First-principles data

Formula	Symmetry	Functional	Density [g/cm³]	Energy above competing phases [meV/atom]	Cohesive energy [eV/atom]
CoIr2Se4	Fd-3m	r²SCAN+rVV10	9.14	30	4.75